First-principles data

Q: What does SevenNet-l3i5 (machine-learned potential) give for tetragonal YIr2P2 (space group No. 129)?
A: The compression modulus is 183 GPa.

Task: estimate the DFT-PBEsol result for monoclinic CdAl4SbAs3Se (space group No. 6) (+1.5% isotropic strain within the (100) plane).
Answer: direction-averaged hole mass mh (harmonic mean) 0.242 mₑ, E_strain 4.354 meV/atom and mean in-plane stress (negative in compression) 1.877 GPa

Task: estimate the rev-vdW-DF2 result for orthorhombic cyanogen (C2N2) (space group No. 61).
Answer: electron band mass 2.41 mₑ

Task: estimate the DFT-HSE06 result for monoclinic Sr2Ni2SnSi3 (space group No. 8) (+1.5% strain along the [100] axis, no transverse cell relaxation).
Answer: near-Fermi-level density of states (DOS, window half-width ≈ 0.4 eV) 0.325 states/eV per atom, E_strain 1.812 meV/atom and uniaxial stress (tension positive) 1.914 GPa

Q: What does DFT-PBEsol give for cubic Ni6BBi2 (space group No. 225) (+0.5% [110] uniaxial strain)?
A: The mean atomic volume is 12.8 Å^3/atom.

Q: What does DFT-PBEsol give for orthorhombic Li2Ba2BiSb (space group No. 74) (+2% biaxial strain parallel to (001), zero out-of-plane strain) (remark: doubtful: the gap is so narrow that the bands may be inverted)?
A: The direction-averaged hole mass mh (harmonic mean) is 0.145 mₑ.

Task: estimate the DFT-PBEsol result for cubic ZnFeIr2 (space group No. 225).
Answer: magnetization M 1.03 Bohr magnetons per atom

Q: What does PET-OMat-S (machine-learned potential) give for orthorhombic W9Cu (space group No. 65) (remark: without LO-TO splitting)?
A: The ω_max(Γ) is 220 cm^-1.

Q: What does PET-OMAD-S (machine-learned potential) give for rhombohedral Ti3TaC2N2 (space group No. 166)?
A: The lowest zone-center optical phonon frequency (negative if imaginary) is 128.5 cm^-1.

Task: estimate the DFT-r2SCAN result for tetragonal FeCo5Li2 (space group No. 139).
Answer: magnetization M 1.36 Bohr magnetons per atom

Q: What does MACE-MPA-0 (machine-learned potential) give for monoclinic Mo5Co (space group No. 12) (remark: without LO-TO splitting)?
A: The ω_max(Γ) is 191 cm^-1.

Task: estimate the DFT-r2SCAN result for monoclinic TlCu7O4 (space group No. 12).
Answer: electron band mass 0.23 mₑ